Crystal	Symmetry	Method	Formation energy per atom [eV atom⁻¹]
Li2V7O9	C2/m	r2SCAN	-2.40
TaV2B2	Pmc2_1	r2SCAN	-0.77
Cr6ThO8	Cmmm	HSE06	-2.32
(C4H6O2)(Cl2)	P-1	r2SCAN+D4	-0.33